Crystal, Symmetry, Case, Theory, Remark, Result
aqueous Y-O scission with H3PO4 as the etching species (Y(OH)2(H2O)-OY(OH)2(H2O) cluster for Y2O3), -, "3 further explicit waters, etchant at 1 mol/L, a path on which the metal first binds the new group", r2SCAN-D4/SMD//B3LYP-D4, "this method missed its lab check; includes the metal's uptake of water; the metal may hold too few waters; forms with a further bridge, which can be much lower, were left out", "relative Gibbs energy of the pre-reactive complex (25 °C, separated reactants as zero) -119.2 kJ mol⁻¹; ΔG(INT1) at 25 °C relative to separated reactants (scissile bond intact, incoming non-water ligand coordinated to the metal) -142.2 kJ mol⁻¹; G_rel of intermediate 2 after coordination of a new non-water ligand to the metal and before bond cleavage (25 °C, reference: separated reactants) -149.4 kJ mol⁻¹; Gibbs energy of the third activated complex (Y-O bond forming) minus the summed Gibbs energies of the individual reactants at 25 °C -134.1 kJ mol⁻¹; third-intermediate free energy relative to infinitely separated reactants (non-water ligand added to the metal, bond still intact, T = 25 °C) -140.6 kJ mol⁻¹; ΔG(TS4) vs. separated reactants (H transfer, 25 °C) -140.1 kJ mol⁻¹"
NH_ads + O_ads -> OH_ads + N_ads on CoAl(110) (mixed Al/Co-terminated), -, -, harmonic transition-state theory on r2SCAN+rVV10//rev-vdW-DF2, the same calculation in rev-vdW-DF2 missed its lab check on barriers; the slab's lower magnetic state isn't used, "common logarithm of the rate constant of the forward reaction in s⁻¹ per site, at 200 °C and unit coverages -2.1; common logarithm of the rate constant of the forward reaction in s⁻¹ per site, at 300 °C and unit coverages 0.6; common logarithm of the rate constant of the forward reaction in s⁻¹ per site, at 400 °C and unit coverages 2.5; log10 of the reverse rate coefficient in s⁻¹ per surface site at 300 °C, for unit coverages of the reacting species 3.0"
the reaction Ta(NH3)I2* → TaI2* + NH3* on N-terminated ε-TaN(10-11), -, -, harmonic transition-state theory on optB88-vdW//rev-vdW-DF2, the same calculation in rev-vdW-DF2 missed its lab check on barriers, "log10 of the rate constant of the forward reaction in s⁻¹ at 200 °C 1.8; log10 of the rate constant of the forward reaction in s⁻¹ at 300 °C 3.9; log10 of the rate constant of the forward reaction in s⁻¹ at 400 °C 5.4; log10 of the reverse rate coefficient in s⁻¹ per surface site at 300 °C, for unit coverages of the reacting species 2.4"
2H-molybdenum(IV) sulfide, No. 194, "H in an interstitial position, 2H polytype, at the measured lattice, charge +1", r2SCAN, "such values missed their lab check, which had only other elements", "S 2p initial-state CLS (binding-energy scale, perfect-crystal reference) of one atom at a distance of 1.4 Å from the defect centre 1.86 eV; S 2p binding-energy shift from the defect-free crystal in the initial-state approximation (average of 3 atoms 2.6 Å from the defect center) 0.26 eV; initial-state Mo 3d ΔBE referenced to the defect-free host (1 atom, distance to defect center 3.4 Å, algebraic minimum over 2 nonequivalent sites at that distance) 0.22 eV; average initial-state Mo 3d core-level shift (CLS, binding-energy scale) from pristine bulk for 3 atoms in the shell 3.4 Å from the defect center, higher in value of the shell's 2 environments 0.45 eV; S 2p binding-energy shift from the defect-free crystal in the initial-state approximation (average of 6 atoms 3.4 Å from the defect center) 0.39 eV; S 2p initial-state CLS (binding-energy scale, perfect-crystal reference) of one atom at a distance of 4.1 Å from the defect centre 0.18 eV"
clean (111) surface of aluminum, -, "surface Al atom (bonded to 6 Al, and to Cl of the adsorbate; 0.3 Å above the adsorbate-free surface's top heavy atom) beside the adsorbed product of the step HfCl4 → HfCl3* + Cl*, coverage 0.91 per nm²", PBEsol ΔSCF on r2SCAN+rVV10 geometries, "its lab check passed, but had no case like this; the product may have lower forms", binding energy E_b of the aluminum 2p3/2 level with respect to the Fermi energy after calibration to one experimental line 73.04 eV; Al 2p3/2 core-level shift with respect to the substrate line 0.39 eV
wurtzite ZnO with Ca on 8.33% of the cation sites, -, "(0001) film at +3% biaxial strain, one quasi-random Zn44Ca4O48 cell", r2SCAN+rVV10, not checked against measurements, lattice parameter a 3.369 Å; lattice constant c 5.004 Å
one Hf atom on a substrate-free 1T-HfS2 single layer with an isolated S vacancy in the upper atomic plane of S, -, -, HSE06+rVV10 on r2SCAN+rVV10 geometries, the same calculation in r2SCAN+rVV10 missed its lab check, transition-state energy for penetration relative to the free atom -2.67 eV; energy at the through-sheet saddle point with respect to an adatom on the defect-free sheet 2.00 eV
"Si0.5Ge0.5(100)-(2×1), with one H on each dimer atom", -, "band of the Hf-Si stretch of Si bonded to three Ge and Hf (mixed with the motion of the slab's own bonds; Hf-Cl stretch of Cl bonded to Hf; one mode per cell) at the reacting site after the step Si-H* + HfCl4 → Si-HfCl3* + HCl, 1.2 nm² cell", rev-vdW-DF2, "not checked against measurements; one random arrangement of the alloy; the product may have lower forms; less sure, as it couples to atoms that were held", I_IR per cell (E ⊥ surface) 5.4 km/mol
a-Si3N4 with 4.3 NH2/nm² and 4.3 NH/nm², -, "reaction N-H* + WF6 → N-WF5* + HF at a full inhibitor layer of acetic acid (bound by AcOH + NH2* → C2H3O2* + NH3; 4.3 per nm²), 1.16 nm² cell, gas at 10 Pa", transition-state theory on r2SCAN+rVV10, not checked against measurements; its edge-sharing tetrahedra may be unusually reactive; one patch of a glass that a learned potential made; the slab has a lower form; with estimated vibrations, log10 of the rate coefficient for desorption of the gaseous product in s⁻¹ at 400 °C 11.7; decadic logarithm of the reaction probability per incident molecule at 400 °C -8.9
bare wurtzite ZnO(10-10), -, "recoil ejection of O from the surface, kick along the outward normal to the O atom, which has 3 O-Zn bonds to the surface and is outermost, 1.34 nm² cell at 0 K", r2SCAN molecular dynamics, "not checked against measurements; from the kinematics of one elastic head-on hit from behind, so not a sputtering threshold", lowest helium ion kinetic energy that can impart the threshold recoil 10.8 eV; lowest neon ion kinetic energy that can impart the threshold recoil 6.98 eV; lowest argon ion kinetic energy that can impart the threshold recoil 8.43 eV; lowest krypton ion kinetic energy that can impart the threshold recoil 12.8 eV; lowest xenon ion kinetic energy that can impart the threshold recoil 17.8 eV; electron energy at which the maximum energy transfer T_max equals the threshold recoil energy 48.0 keV
the reaction RuCl4* + Si(CH3)3* → RuCl3* + SiCl(CH3)3* on Ru(0001), -, -, RPBE//rev-vdW-DF2, this method puts whole depositions too far uphill, Δ_rE for separately adsorbed species 0.41 eV
chain-C6 adsorbed on Al-terminated Al3Ta(110), -, chain-C6: a chain of bare carbon atoms, rev-vdW-DF2, -, minimum adsorbate–surface C–Al distance 1.95 Å; minimum adsorbate–surface C–Ta distance 2.43 Å; largest C-C bond length inside the adsorbate 1.41 Å
Mg2Ir5GaB2, No. 127, r2SCAN structure, PBEsol, -, average Fermi velocity 6.86 ×10⁵ m/s
bare α-Al2O3(0001), -, "surface O atom (bonded to 2 Al, and to Mo of the adsorbate; 0.4 Å above the adsorbate-free surface's top heavy atom) beside reacted MoF6 (split into F4Mo (on Al and O) and 2 × F (on Al)), coverage 0.73 per nm²", r2SCAN ΔSCF on r2SCAN+rVV10 geometries, "its lab check passed, but had no case like this; other products may be lower", initial-state O 1s chemical shift referenced to the substrate signal 2.70 eV
one N atom replacing one O atom in amorphous Ga-Zn oxide (Ga:Zn atomic ratio 1:2), -, "at an O site originally bonded to Ga at 1.89 Å, Zn at 1.96 Å, Zn at 2.01 Å, Zn at 2.02 Å", DD-PBE0, "a learned potential made the glass; not checked against measurements, and a related check on crystals missed; one site in one model", (+1/-1) charge transition level below the CBM 1.35 eV; (+1/-1) charge transition level above the VBM 2.67 eV
otherwise clean Si(001) 2×1 surface with one Sb atom in the nearest equivalent outermost-layer site not bonded to the site, -, "reaction H* + H* → H2(g) (recombinative desorption) at the two atoms of one dimer (Si-H and Si-H), 2.36 nm² cell", HSE06-D3(BJ)//r2SCAN+rVV10, not checked against measurements, "overall reaction energy, products separated 2.10 eV; surface reaction energy excluding product desorption 2.02 eV; desorption energy of the gaseous product 0.09 eV"
wurtzite gallium(III) nitride, -, "Ga-on-N antisite, in its lowest form at each charge", HSE06, not checked against measurements, "relaxation volume ΔV_rel of the 0 charge state 18.6 Å^3; slope of the defect formation energy versus biaxial strain in the (001) plane (tensile positive) for charge state 0 -248 meV/%; formation energy change per unit tensile strain under [100] uniaxial stress, defect charge 0 -84 meV/%"
"fluorinated (111) facet of bixbyite-structured In2O3 carrying 3.4 bridging fluorine atoms per square nanometer, after taking up 3.4 HF per square nanometer", -, "reaction HF(g) → HF(surface, split or whole), 1.78 nm² cell", RPBE//r2SCAN+rVV10, "not checked against measurements; a rebuilt layer, which a real surface needn't reach", average ΔE of reaction over the coverage range from zero to the present coverage -0.64 eV; mean reaction energy between 2.3 nm⁻² and this coverage -0.74 eV
gaseous AlHI2⁻, -, "doublet, anion of: hydridodiiodoaluminium", ωB97X-D3(BJ), -, E_ZPE 0.216 eV
(01-12) facet of InF3, -, "reaction In(OCH3)* + 2 F* → In vacancy + InF2(OCH3)(g) at a top In atom (originally bonded to 6 F), 1.17 nm² cell", HSE06-D3(BJ)//r2SCAN+rVV10, not checked against measurements, energy to desorb the etch product 5.05 eV
Hf0.5Zr0.5O2 in the tetragonal P42/nmc phase with 6.25% tin substitution on the cation sublattice, -, "clamped to the polar phase's (001) plane at 0% biaxial strain, in its own lowest orientation, one quasi-random Hf15Zr15Sn2O64 cell", r2SCAN+rVV10, not checked against measurements, smallest of the three pseudocubic lattice parameters 5.036 Å; intermediate-length cell edge in the pseudocubic setting 5.073 Å; long-axis lattice parameter of the pseudocubic cell 5.255 Å
gas-phase dissociation BMe2(NEtMe)⁺ → BMe2⁺ + NEtMe, -, -, ωB97M-V//ωB97X-D3(BJ), not checked against measurements, dissociation energy D_0 2.87 eV
c-elemental silicon, -, "C-Sn pair (C(i)–Sn(Si)), charge +1, spin 1/2, about Cs symmetry", HSE06, sensitive to the k-mesh, spin population summed over all C atoms 0.56 electrons; spin population summed over all Si atoms 0.45 electrons; spin population summed over all Sn atoms 0.00 electrons
gaseous Ta(NtBu)H3, -, name: (tert-butylimido)trihydridotantalum, ωB97X-D3(BJ), -, Ta Hirshfeld charge 0.63 e; sum of Hirshfeld atomic charges over the N-t-Bu ligand -0.17 e; Hirshfeld charge on each terminal H atom bonded to the central Ta -0.15 e